Mg₂Ag₄Ga₅ (No. 71) by r2SCAN meta-GGA → resistivity times mean free path along worst axis 16.2 ×10⁻¹⁶ Ω m²
Hf₂Ni₉Sn (No. 123) by r2SCAN meta-GGA → field gradient Vzz (Hf) 1.85 ×10²¹ V/m², field gradient's asymmetry (Hf) 0.00, quadrupole coupling size (Hf) 150 MHz, highest NQR line (Hf) 32.2 MHz, field gradient Vzz (Sn) 1.03 ×10²¹ V/m², field gradient's asymmetry (Sn) 0.00
Ca₃Ir₂Ge₂ (No. 57) by r2SCAN meta-GGA → mean Bader charge (Ca) 1.36 e, mean Bader charge (Ir) -1.48 e, mean Bader charge (Ge) -0.57 e
La3YAl8 (P3m1) by r2SCAN meta-GGA → electrons per atom (filled shells, Al 3p) 2.1, band centre from the Fermi level (filled shells, Al 3p) -2.79 eV
CsNaTiBr₆ (No. 149) by r²SCAN+rVV10 → distance to the next valence band 0.00 eV
Fr₂VCl₆ (No. 139) by r²SCAN+U+rVV10 → field gradient Vzz (Fr) -3.32 ×10²¹ V/m², field gradient's asymmetry (Fr) 0.39, field gradient Vzz (V) 9.78 ×10²¹ V/m², field gradient's asymmetry (V) 0.07, quadrupole coupling size (V) 12.3 MHz, highest NQR line (V) 2.63 MHz
YFeB₄ (No. 55) by r2SCAN meta-GGA → volume 9.6 Å³ per atom
FeTiTaO₆ (No. 102) by r²SCAN+U → electrons per atom (filled shells, Fe 3d) 5.6, band centre from the valence band top (filled shells, Fe 3d) -5.90 eV, electrons per atom (filled shells, Ti 3d) 1.8, band centre from the valence band top (filled shells, Ti 3d) -3.56 eV, electrons per atom (filled shells, Ta 5d) 2.3, band centre from the valence band top (filled shells, Ta 5d) -4.12 eV
Ca₅Pt (No. 12) by r2SCAN meta-GGA → magnetisation 0.005 T, spin polarisation at Fermi level -2 %
ZnMnSi₂O₆ (No. 15) by r²SCAN+U → elastic constant (C11) 133 GPa, elastic constant (C12) 62.9 GPa, elastic constant (C13) 60.5 GPa, elastic constant (C22) 134 GPa, elastic constant (C23) 87.7 GPa, elastic constant (C33) 289 GPa
VRhGa₂ (No. 225) by r2SCAN meta-GGA → plasma frequency 5.21 eV, rms Fermi velocity 6.31 ×10⁵ m/s, resistivity times mean free path 11.8 ×10⁻¹⁶ Ω m², spin polarisation of current 14 %
MgCu4In (F-43m) by r2SCAN meta-GGA → unscreened plasma energy of free electrons 6.89 eV, lowest plasmon 12.28 eV, plasmonic quality −ε1/ε2 at 633 nm 0.05, sunlight absorbed by an opaque piece 30 %, daylight through a 10 nm film 18 %, mean interband ε2 from 800 to 2500 nm 22
ordered Mg₀.₅Zn₀.₅Ag (No. 225) by r2SCAN meta-GGA → wavelength (dip in reflectance) 540 nm, reflectance (dip in reflectance) 36 %
V2O3F (Cmcm) by r²SCAN+U → distance to the next valence band of its spin 0.00 eV
KAlBr₄ (No. 52) by r²SCAN+rVV10 → nearest neighbours (Al–Br) 2.31 Å, nearest neighbours (K–Br) 3.36 Å
EuIr2 (Fd-3m) by r2SCAN meta-GGA → volume 18.4 Å³ per atom
NiCr₅O₉ (No. 147) by HSE06 hybrid DFT → calculated least direct gap 1.80 eV
Ba₂NiRhIn₆ (No. 166) by r2SCAN meta-GGA → permittivity at 633 nm (ε1) -5.5, permittivity at 633 nm (ε2) 24
NbMo7 (P4/mmm) by r2SCAN meta-GGA → mean interband ε2 from 800 to 2500 nm 29
Lu₃AlO₆ (No. 148) by r2SCAN meta-GGA → mean Bader basin volume (Lu) 12.1 Å³, mean Bader basin volume (Al) 3.3 Å³, mean Bader basin volume (O) 14.0 Å³
Ca₃Au₄Al₂ (No. 12) by r2SCAN meta-GGA → reflectance (450 nm) 60 %, reflectance (550 nm) 58 %, reflectance (633 nm) 61 %, reflectance (650 nm) 62 %
Mn₃Fe₂O₈ (No. 12) by r²SCAN+U → net moment 0.08 μB per atom
Yb2Ge2O7 (Fd-3m) by r2SCAN meta-GGA → electron density of states mass 6.6 m_e, effective density of conduction states at 300 K 4.2e+20 per cm³, distance to the next conduction band of its spin 0.03 eV, distance to the conduction bottom of the other spin 2.97 eV, hole mass 24 m_e, hole density of states mass 15 m_e
Na₂S·5H₂O (No. 63) by r²SCAN+rVV10 shifted to the HSE06 gap → onset of direct absorption at 1 per μm 4.84 eV, calculated onset above band gap 0.08 eV, onset of direct absorption at 10 per μm 5.55 eV, direct absorption at 589 nm 0.00 per μm, efficiency of an ideal solar cell 0.5 μm thick by direct absorption 0.0 %
Sr₃V(BO₃)₃ (No. 148) by r²SCAN+U → energy above hull 0.0 meV/atom, density 4.32 g/cm³
Pb₃SnTe₄ (No. 123) by r²SCAN+rVV10 → field gradient Vzz (Sn) -0.25 ×10²¹ V/m², field gradient's asymmetry (Sn) 0.00
RhPd₂Sn₂ (No. 36) by r2SCAN meta-GGA → energy of formation -0.47 eV per atom
DyCuOSe (P4/nmm) by r2SCAN meta-GGA (remark: 4f levels left out) → gap slope with pressure 55.0 meV/GPa, calculated gap slope with log volume -5.01 eV, calculated least direct gap slope with log volume -5.01 eV, hydrostatic bulk modulus 91.1 GPa
NH4(HF)7F (P21/c) by r²SCAN+rVV10 → electron density of states mass 0.60 m_e, effective density of conduction states at 300 K 1.2e+19 per cm³, distance to the next conduction band 0.63 eV, hole density of states mass 33 m_e, effective density of valence states at 300 K 4.9e+21 per cm³, distance to the next valence band 0.00 eV
Sc₄MoSi₃ (No. 140) by r2SCAN meta-GGA → energy of formation -0.75 eV per atom
Ni₂MnGeO₆ (No. 146) by r²SCAN+U → bulk over shear modulus 1.87, longitudinal sound speed 7.89 km/s, transverse sound speed 4.41 km/s, mean sound speed 4.90 km/s, Debye temperature 691 K, minimum lattice thermal conductivity 2.1 W/(m K)
K₃Sc₂PaTe₆ (No. 12) by r²SCAN+rVV10 → band centre from the Fermi level (filled shells, Pa 5f) -1.08 eV, electrons per atom (filled shells, Te 5s) 1.7, band centre from the Fermi level (filled shells, Te 5s) -11.78 eV, electrons per atom (filled shells, Te 5p) 4.8, band centre from the Fermi level (filled shells, Te 5p) -3.39 eV